Calculated properties

Au3CoCu4Ru (space group Imm2)
functional: PBEsol
magnetic moment per atom: 0.36 μB per atom

CoFe2Ga4Hf2Ir4Ni3 (space group Fmm2)
functional: PBEsol
magnetic moment per atom: 0.36 μB per atom

As2BaO8V (space group C2/m), (100) surface, 12.3 Å thick
functional: r2SCAN
magnetic moment per atom: 0.03 μB per atom

I3Ni (space group R-3)
functional: HSE06+D3(BJ)
magnetic moment per atom: 0.25 μB per atom

AgO6V2 (space group P-1), (110) surface, 9.9 Å thick
functional: HSE06
magnetic moment per atom: 0.11 μB per atom

CrRh2Te4 (space group C2/m), (001) surface, 11.8 Å film
functional: HISS
magnetic moment per atom: 0.47 μB per atom

CoNi2Al2, (10-11) film, about 9 Å thick (on the ordered crystal's own axes)
functional: PBEsol
magnetic moment per atom: 0.05 μB per atom

MnPd8V2 (space group C2/m), (001) surface, 11.7 Å thick
functional: LDA
magnetic moment per atom: 0.62 μB per atom

Co2Fe7 (space group P-3m1)
functional: LDA
magnetic moment per atom: 2.22 μB per atom

Mn2ZrGe2, (100) film, about 8 Å thick (on the ordered crystal's own axes), with Ti for the outermost Mn
functional: PBEsol
magnetic moment per atom: 0.05 μB per atom

Ge2Mn2Y (space group Fmmm)
functional: r2SCAN
magnetic moment per atom: 0.91 μB per atom

Fe2MnNi (space group R-3m)
functional: PBEsol
remark: doubtful
magnetic moment per atom: 0.62 μB per atom

FeCo3Ni4 (space group R3m), (11-20) surface, 6.1 Å film
functional: PBEsol
magnetic moment per atom: 1.35 μB per atom

Al3Ni2V (space group P4/mmm), (110) surface, 5.9 Å thick
functional: r2SCAN
remark: doubtful
magnetic moment per atom: 0.19 μB per atom

CClGd2 (space group R-3m), (11-20) surface, 5.5 Å thick
functional: r2SCAN
magnetic moment per atom: 3.75 μB per atom

FePd2Cu (space group I4/mmm), (100) surface, 3.9 Å film
functional: HSE06
remark: doubtful: the cells may be in different spin or electronic states, so their differences needn't come from the stated change
magnetic moment per atom: 0.96 μB per atom

AsAuC2Mn4 (space group P-6m2)
functional: HSE12s
magnetic moment per atom: 1.69 μB per atom

FeSi2Ti2 (space group P4/mbm), (100) surface, 6.0 Å thick
functional: r2SCAN
remark: doubtful
magnetic moment per atom: 0.29 μB per atom

Al4Pu (space group Imma), (100) surface, 8.8 Å thick
functional: LDA
remark: not the ground state
magnetic moment per atom: 1.11 μB per atom

CoFe2Mn2 (space group R3m), (11-20) surface, 4.8 Å thick
functional: PBEsol
remark: doubtful
magnetic moment per atom: 0.65 μB per atom

Al2Co3Si (space group P4/mmm)
functional: LDA
magnetic moment per atom: 0.16 μB per atom

F6MnNaRb2 (space group I4/mmm), (100) surface, 8.8 Å thick
functional: r2SCAN+rVV10
magnetic moment per atom: 0.40 μB per atom

ScMn2Al5 (space group I4/mmm), (100) surface, 7.8 Å film
functional: PBEsol
magnetic moment per atom: 0.69 μB per atom

Co2Pt2NiAl, (010) film, about 7 Å thick (on the ordered crystal's own axes), with Fe for the outermost Al
functional: r2SCAN
magnetic moment per atom: 1.12 μB per atom

D03 Mg3Pr, (110) surface, 5.2 Å thick
functional: PBEsol
remark: doubtful: the run may have ended in a false, metastable or unconverged electronic or spin state
magnetic moment per atom: 0.66 μB per atom

Cl3Cr, two-dimensional structure
functional: LDA
magnetic moment per atom: 0.75 μB per atom

CoS4Zr2 (space group Cm)
functional: PBEsol
magnetic moment per atom: 0.09 μB per atom

Mg4NiSc5 (space group P4/mmm), (101) surface, 12.6 Å thick
functional: PBEsol
remark: doubtful
magnetic moment per atom: 0.08 μB per atom

Al5Ni2Pt2Rh, film with its surfaces parallel to the (110) planes, around 8 Å in thickness, indices relative to the ordered structure's axes, outermost Pt exchanged for Co
functional: HSE06
magnetic moment per atom: 0.12 μB per atom

Br6Cs2U (space group Fm-3m), (111) surface, 6.4 Å thick
functional: r2SCAN
remark: doubtful: the run may have ended in a false, metastable or unconverged electronic or spin state
magnetic moment per atom: 0.00 μB per atom

Br6Li2U (space group C2/m)
functional: N12
magnetic moment per atom: 0.22 μB per atom

CrHfN3Ta (space group C2/m)
functional: HISS
magnetic moment per atom: 0.49 μB per atom